Computed values

compound & symmetry & method & remark & result \\
\hline
Cs3SO4F & P-43m & PBEsol & - & mean electronic relative permittivity 2.475; long-wavelength refractive index (mean over directions) 1.573; birefringence (extraordinary less ordinary index) 0.000 \\
TlSrClBr$_{2}$ & P2$_{1}$/m, monoclinic & PBEsol & - & mean electronic relative permittivity 3.659; long-wavelength refractive index (mean over directions) 1.913 \\
Cd$_{2}$RbBO$_{3}$BrCl & R3, rhombohedral & PBEsol & - & mean electronic relative permittivity 2.649; long-wavelength refractive index (mean over directions) 1.627; birefringence (extraordinary less ordinary index) 0.013 \\
NbVMoO8 & Cm & PBEsol & - & mean electronic relative permittivity 6.138; long-wavelength refractive index (mean over directions) 2.477 \\
WInN$_{3}$ & P2$_{1}$/m, monoclinic & r2SCAN & doubtful: the cell may not be fully relaxed & mean electronic relative permittivity 7.529 \\
SrS3 & Pc & r2SCAN+D3(BJ)-ATM & - & mean electronic relative permittivity 4.886; long-wavelength refractive index (mean over directions) 2.211 \\
SnPdLuLi & F-43m, cubic & SG4 & doubtful & mean electronic relative permittivity 21.29; long-wavelength refractive index (mean over directions) 4.614 \\
Ag$_{2}$MgSiSe$_{4}$ & I-4, tetragonal & EV93 & - & mean electronic relative permittivity 6.120; long-wavelength refractive index (mean over directions) 2.474 \\